Simulation summary

PBE0-D3(BJ)//ωB97X-D3(BJ) gives the gas-phase dissociative electron attachment e⁻ + AlMe2Ph → AlMe2⁻ + Ph (remark: not checked against measurements) a thermochemical threshold energy at 0 K of 3.07 eV.
ωB97M-V//ωB97X-D3(BJ) gives the gas-phase electron-impact dissociative ionization e + SbFCl → SbF⁺ + Cl + 2e (remark: not checked against measurements) a thermochemical threshold energy at 0 K of 11.91 eV.
PBE0-D3(BJ)//ωB97X-D3(BJ) gives the gas-phase ion-pair formation e⁻ + CuCp(OH2) → Cu(OH2)⁺ + Cp⁻ + e⁻ (remark: not checked against measurements) a thermochemical threshold energy at 0 K of 7.45 eV.
r2SCAN-D4//ωB97X-D3(BJ) gives the gas-phase dissociative electron attachment e⁻ + Si(NMe2)3(NEtMe) → Si(NMe2)3 + NEtMe⁻ (remark: not checked against measurements) a thermochemical threshold energy at 0 K of 3.29 eV.
B2GP-PLYP-D3(BJ)//ωB97X-D3(BJ) predicts that dissociative electron attachment to gas-phase ZrFCl yielding F⁻ and ZrCl (remark: not checked against measurements; a ground state's spin is unsure) has a thermochemical threshold energy at 0 K of 3.54 eV.
B2GP-PLYP-D3(BJ)//ωB97X-D3(BJ) predicts that the gas-phase ion-pair formation e⁻ + SnMe3(NC4H8) → SnMe2(NC4H8)⁺ + CH3⁻ + e⁻ (ligand: pyrrolidino) (remark: not checked against measurements) has a thermochemical threshold energy at 0 K of 8.65 eV.
ωB97M-V//ωB97X-D3(BJ) predicts that the gas-phase ion-pair formation e⁻ + Sn(NMe2)2 → Sn(NMe2)⁺ + NMe2⁻ + e⁻ (remark: not checked against measurements) has a thermochemical threshold energy at 0 K of 8.37 eV.
CCSD(T)//ωB97X-D3(BJ) gives the gas-phase dissociative electron attachment e⁻ + CHClBrI → CHClBr⁻ + I (remark: not checked against measurements) a thermochemical threshold energy at 0 K of 0.31 eV.
PBE0-D3(BJ)//ωB97X-D3(BJ) gives the gas-phase dissociative ionization e⁻ + C3H8 → iPr⁺ + H + 2 e⁻ (parent molecule: propane) a thermochemical threshold energy at 0 K of 11.34 eV.
r2SCAN-D4//ωB97X-D3(BJ) gives the gas-phase ion-pair formation e⁻ + BBr3(NCMe) → BBr3⁻ + MeCN⁺ + e⁻ (NCMe: acetonitrile) (remark: not checked against measurements) a thermochemical threshold energy at 0 K of 11.13 eV.
B2GP-PLYP-D3(BJ)//ωB97X-D3(BJ) predicts that the gas-phase dissociative electron attachment e⁻ + As(O)H → AsH + O⁻ (remark: not checked against measurements) has a thermochemical threshold energy at 0 K of 3.23 eV.
B2GP-PLYP-D3(BJ)//ωB97X-D3(BJ) gives TaO⁻ formation by electron attachment to gas-phase TaOF with loss of a neutral fluorine atom (remark: not checked against measurements; spin-contaminated) a thermochemical threshold energy at 0 K of 5.17 eV.
r2SCAN-D4//ωB97X-D3(BJ) gives the gas-phase ion-pair formation e⁻ + TaMe → Ta⁺ + CH3⁻ + e⁻ (remark: not checked against measurements; an atom's spin-orbit lowering may be too small) a thermochemical threshold energy at 0 K of 9.87 eV.
PBE0-D3(BJ)//ωB97X-D3(BJ) gives the gas-phase dissociative electron attachment e⁻ + GeMe3(SiCl3) → GeMe3 + SiCl3⁻ (remark: not checked against measurements) a thermochemical threshold energy at 0 K of 0.48 eV.
CCSD(T)//ωB97X-D3(BJ) predicts that the dissociative (e,2e) reaction of gas-phase RuOBr$_{3}$ leading to neutral RuBr$_{3}$ and the O⁺ ion (remark: not checked against measurements; some of this molecule's thresholds have a large triples correction) has a thermochemical threshold energy at 0 K of 17.85 eV.
r2SCAN-D4//ωB97X-D3(BJ) gives the gas-phase dissociative ionization e⁻ + SiCl2(SMe) → SiCl2⁺ + SMe + 2 e⁻ (remark: not checked against measurements) a thermochemical threshold energy at 0 K of 11.47 eV.